Computed values

With DFT-r2SCAN, we obtain for Au at the Al position in Al₇BN₈ (Cm, #8) (atomically ordered alloy, substitution at the 4b Wyckoff site, 4 neighbouring N atoms, average site–N distance 1.90 Å) a distance from the Au atom to its nearest neighbour, N (charge +2) of 2.09 Å, a displacement of the Au atom from the lattice site (charge +2) of 0.48 Å, a distance from the Au atom to its nearest neighbour, N (charge +1) of 2.08 Å, a displacement of the Au atom from the lattice site (charge +1) of 0.51 Å, a distance from the Au atom to its nearest neighbour, N (charge 0) of 2.08 Å and a displacement of the Au atom from the lattice site (charge 0) of 0.57 Å.